DFT results

Q: What does r2SCAN meta-GGA give for klockmannite CuSe (space group P63/mmc)?
A: The (ρλ)_max (worst transport axis) is 111 ×10⁻¹⁶ Ω m².

Task: estimate the r2SCAN meta-GGA result for ZnEu2P2 (space group Cmc21, No. 36).
Answer: (ρλ)_max (worst transport axis) 418 ×10⁻¹⁶ Ω m² and transport spin polarization 96 %

Q: What does r2SCAN meta-GGA give for In3ZnCa2 (space group Cm, No. 8)?
A: The (ρλ)_max (worst transport axis) is 27.1 ×10⁻¹⁶ Ω m².

Q: What does r2SCAN meta-GGA give for In4Pt2Ni (space group R-3m, No. 166)?
A: The (ρλ)_max (worst transport axis) is 11.3 ×10⁻¹⁶ Ω m².